substitutional nitrogen at the O site in the 180° polarization domain wall lying on (110) in Pca2_1 Hf0.5Zr0.5O2 (with the tetragonal pattern reversed and the polar layers in register, cations ordered in planes that alternate along c, charge -1, defect at (0.25, 0.25, 0.25) of the non-polar parent's cell, 4-fold O site, one defect per 74 Å² of wall) was studied in LDA on r²SCAN+rVV10 geometries (remark: not checked against measurements; uncorrected for its images' field, which can attract the wall), where its binding energy to the wall (positive if they attract) equals -0.003 eV and its size of its energy difference between the two domains equals 0.021 eV.

Within PBEsol + Boltzmann transport with a constant mean free path, InPt2Zr [Fm-3m] (at the r2SCAN equilibrium geometry) (remark: the same calculation in r2SCAN missed its lab check; the lattice has imaginary phonons at 295 K in one or more functionals) is found to have an apparent carrier density from the size of the mean Hall coefficient at 295 K of 117 ×10²² cm⁻³ and a Hall mobility at 295 K per nm of mean free path of 0.0531 cm²/(V s).